First-principles data

CdH2O2, atomically thin sheet by DFT (PBEsol) (remark: doubtful) → hole conductivity effective mass (directional harmonic mean) 1.193 m_0
WRh (No. 123) by RPBE → formation energy -0.15 eV/atom
BaAl4 (No. 139), at 6 GPa by optB88-vdW → volume per atom 21.8 Å^3/atom
CrFeGa2 (No. 123), +1.6% uniaxial strain along [110] by DFT (PBE) → magnetic moment 0.00 μ_B/atom
CrMn2Ni3P3 (No. 38) by DFT (PBEsol) → volume per atom 11.0 Å^3/atom
W4Se3Te5 (No. 156), +0.8% biaxial strain in the (0001) plane by rev-vdW-DF2 → (0001) out-of-plane strain -0.380 %
In3Ga2AlN6 (No. 8) by HSE06@PBE → calculated VBM–CBM gap 1.54 eV
In2Ga2S2TeSe (No. 157) by PBE+D3(BJ) → lattice parameter a 6.712 Å, cell parameter along the c axis 16.44 Å, D_calc 4.969 g/cm3, nearest-neighbor distance averaged over all atoms 2.542 Å
Ga6PAs2Sb3 (No. 6), on the lattice of In6PAs2Sb3 by DFT (PBEsol) → bulk elastic modulus 18 GPa
In2NP (No. 156) by SevenNet-l3i5 (machine-learned potential) → formation energy 0.06 eV/atom
Cr2Mn2C (No. 123) by vdW-DF → formation energy 0.12 eV/atom
TiSeTe (No. 164) by DFT (LDA) → volume per atom 23.6 Å^3/atom